* ZnV2O6 (C2): r²SCAN+rVV10 ΔE_f -2.32 eV/atom
* Y2MgCBr4 (P-3m1): r²SCAN+rVV10 theoretical density 4.50 g/cm³, E_hull (compound itself excluded from the hull) 2 meV/atom, cohesive energy per atom 4.63 eV/atom
* BaPdBi2 (Cmcm): DFT (r2SCAN) ΔE_f -0.75 eV/atom
* Rb4Cd5O7 (C2/c): hybrid DFT (HSE06) computed direct gap E_g^dir 2.02 eV